Ca$_4$CdAg$_3$ (Im$\bar{3}$m) by HISS => volume 27.3 Å³/atom
ZnSiP2 (Fdd2) by r²SCAN => volume 18.9 Å³/atom
La$_4$SbSe$_2$S (Fmmm) by GGA-PBEsol => volume 28.2 Å³/atom
MgSn$_4$Se$_5$ (C2/m) by GGA-PBEsol => volume 25.4 Å³/atom